DFT results

[r²SCAN] 6H-FeBaO3 (#194), neutral Ba-site vacancy (site 2 of 2), 30-atom cell: average nearest-neighbor outward relaxation at the defect site = 0.023 angstrom, max. displacement of host atoms = 0.138 angstrom
[HSE06] Cd2MgSSe2 (#36): calculated bandgap energy = 2.40 eV
[PET-MAD-S 1.6 (machine-learned potential)] BiSr3Ba3Sb2Cl3 (#8): G_Hill = 10.87 GPa, Hill Young's modulus EH = 28.05 GPa, ω_max(Γ) of the simulation cell = 140.8 1/cm, E_mix (ref. BaSrSbCl and BaSrBiCl, both R3m) = 1.459 meV atom⁻¹, Poisson's ratio (Voigt–Reuss–Hill average) = 0.290, vL (polycrystal) = 2.864 km/s
[SOGGA] CuRhScSi2 (#119), (100) surface, 5.7 Å film: electronic DOS in a window of about ±0.2 eV centered on the Fermi energy = 0.818 states/eV per atom
[rMS-RPBEl] MoTi2Ge6 (#21), (001) surface, 20.1 Å film (remark: doubtful: it includes the strain energy of another functional's geometry): γ_surf = 1.56 J/m^2
[r²SCAN] Mo3Ta2 (#139), substitutional vanadium impurity at the Mo site (14-fold site), 1 in 15: ΔE_sub = 0.24 eV
[r²SCAN] BaCaAs2 (P-6m2): unit-cell edge length a = 4.771 angstrom, lattice constant c = 6.406 angstrom, volumetric mass density = 4.304 g cm⁻³, ⟨dNN⟩ = 2.861 angstrom, shortest interatomic distance d_min = 2.523 angstrom
[PBEsol] Al3PAs2 (#44) (remark: doubtful): electron band mass = 0.31 m_e
[HSE06] Al3Ni2Ru (#123), (101) surface, 11.2 Å film: workfunction = 4.50 eV
[evGW@r2SCAN] chalcopyrite AlAgS2: calculated bandgap energy = 3.53 eV [measured: band gap 3.13 eV (chalcopyrite)]
[PBEsol] MnSb4Se7 (C2/m) (remark: not the ground state): maximum site-projected spin moment = 4.215 μ_B
[PBEsol] Ag2SbAlS4 (#1), neutral S-site vacancy (site 4 of 4), 32-atom cell: calculated width of the largest electronic gap close to EF = 1.139 eV, calculated E_LUMO − E_HOMO = 1.139 eV
[r²SCAN] AuKRbSb (#11), substitutional Cs impurity at the Rb site, 1 in 8: ΔE_sub = -0.04 eV
[PBEsol] TlAgNa2F6 (#146), neutral Tl-site vacancy, 40-atom cell, from the pure elements: ΔEf = 3.51 eV
[LAK] Al3Co4SiGe4 (#121) (remark: doubtful: it includes the strain energy of another functional's geometry): E_f = 0.02 eV atom⁻¹
[HSE06] NbLaBa2O6 (#12), substitutional Lu impurity at the La site, 1 in 4: calculated width of the largest electronic gap close to EF = 4.576 eV, calculated E_LUMO − E_HOMO = 4.576 eV
[optB88-vdW] Au5Sb3 (#25), substitutional P impurity at the Sb site (site 1 of 3), 1 in 12 (remark: doubtful: it includes the strain energy of another functional's geometry): ΔE_sub = 0.10 eV
[PBEsol] RuCoGa2 (Fm-3m): E_f = -0.33 eV atom⁻¹
[HSE06] SnZn2Sb2 (I4cm), (100) surface, 4.2 Å film (remark: doubtful): electronic DOS in a window of about ±0.2 eV centered on the Fermi energy = 0.350 states/eV per atom
[HSE06] InAu2SbBi2, (11-20) thin film, about 9 Å thick (on the ordered crystal's own axes), with Al for the outermost In: electronic DOS in a window of about ±0.2 eV centered on the Fermi energy = 0.381 states/eV per atom
[r²SCAN] Mg3Ge2 (P43212), (100) surface, 8.0 Å film: γ_surf = 0.62 J/m^2
[HSE06] Cu2MgSiSSe3 (#8), (010) surface, 7.9 Å film: ionization potential = 6.30 eV
[PBEsol] NbCuAl (I4mm), (110) surface, 8.1 Å film: γ_surf = 2.03 J/m^2
[LDA] Ru6NbTa2Ti3 (#99), neutral Ti-site vacancy (site 1 of 3), 24-atom cell: electronic DOS in a window of about ±0.4 eV centered on the Fermi energy = 0.642 states/eV per atom
[rev-vdW-DF2] Al2NP (R3m), neutral P vacancy, 52-atom cell, from the pure elements: ΔEf = 1.25 eV
[r²SCAN] InPd5Ge (#123), substitutional Au impurity at the Pd site (12-fold site), 1 in 20: unit-cell edge length a = 4.030 angstrom, lattice constant c = 6.984 angstrom, average bond length at the dopant site (12 nearest neighbors) = 2.863 angstrom, change in average atomic volume = 0.589 %
[PBEsol+D3(BJ)] HgCd5S4Se2 (#156), neutral native Se interstitial, 36-atom cell: calculated E_LUMO − E_HOMO = 0.124 eV
[r²SCAN] V2Mg3O8 (#64), substitutional Se impurity at the O site (site 1 of 3), 1 in 16: ΔE_sub = 5.40 eV
[PET-OMat-S+D3(BJ) (machine-learned potential)] Cu2SiTe3 (Fdd2) (remark: without LO-TO splitting): top zone-centre optical mode = 364 1/cm
[SG4] Y5Cu4Al (P4/mmm), (101) surface, 10.1 Å film (remark: doubtful: it includes the strain energy of another functional's geometry): γ_surf = 1.56 J/m^2
[r²SCAN] Ba2TlNbO6 (R-3), Sr substituting for Ba, 1 in 8: unit-cell edge length a = 5.961 angstrom, lattice constant c = 14.48 angstrom, average bond length at the dopant site (12 nearest neighbors) = 2.947 angstrom, change in average atomic volume = -0.728 %
[r2SCAN+SOC] Zr3N2S (#194), substitutional C impurity at the S site, 1 in 6: ΔE_sub = 2.62 eV